Calculated properties

r²SCAN with spin-orbit coupling, ΔSCF scaled to measurement predicts that K3LuI6 [R-3] (ion: Sb3+) has an energy of Sb³⁺'s A band in absorption of 2.9 eV.
HSE06+D3 predicts that NbSe2Cl2 [C2/m] has a formation energy of -1.08 eV per atom.